{"compound": "SSeTeZn3", "space_group": "Imm2, No. 44", "system": "neutral Se vacancy defect (VSe), 30 atoms per supercell", "method": "sX-LDA", "calculated maximum bandgap in the neighbourhood of the Fermi energy [eV]": 1.867, "calculated ε(lowest unoccupied) − ε(highest occupied) [eV]": 1.867}
{"compound": "BaPd2S4", "space_group": "P21/m, No. 11", "system": "Te dopant on a S site (TeS) (next to 1 S), 1 out of 32", "method": "r²SCAN", "calculated maximum bandgap in the neighbourhood of the Fermi energy [eV]": 1.024, "calculated ε(lowest unoccupied) − ε(highest occupied) [eV]": 1.024}
{"compound": "wurtzite-kesterite Cu2S4SiZn", "system": "Sb dopant on a Si site (SbSi), 1 out of 4", "method": "HSE06", "calculated maximum bandgap in the neighbourhood of the Fermi energy [eV]": 1.290, "calculated ε(lowest unoccupied) − ε(highest occupied) [eV]": 0.678, "total spin magnetic moment of the cell [Bohr magnetons]": 1, "maximum spin magnetic moment on a single atom [Bohr magnetons]": 0.152, "experimental value": "undoped Cu2S4SiZn (α, orthorhombic): band gap = 3.04 eV"}
{"compound": "Cu2S4TaTl", "space_group": "Pm, No. 6", "method": "LC-ωPBE", "calculated maximum bandgap in the neighbourhood of the Fermi energy [eV]": 7.527, "calculated ε(lowest unoccupied) − ε(highest occupied) [eV]": 7.527}